Computed values

1. spinel GeFe₂O₄, +1.5% biaxial strain in the (111) plane: DFT (PBE) magnetic moment per atom 1.14 μB/atom
2. CoNiAu2Sn4 (space group P2/m), +1% biaxial strain in the (100) plane: LAK average DOS within approximately ±0.2 eV of the Fermi level 0.438 states/eV per atom
3. CdSnO2 (space group P4mm): SevenNet-0+D3(BJ) (machine-learned potential) mean atomic volume 15.6 A^3/atom
4. Mg₂TiGeO₆ (space group R3), +1.2% biaxial strain in the (0001) plane: RPBE energy difference ΔE with respect to the unstrained lattice 3.302 meV atom⁻¹, average in-plane stress (tensile positive) 4.230 GPa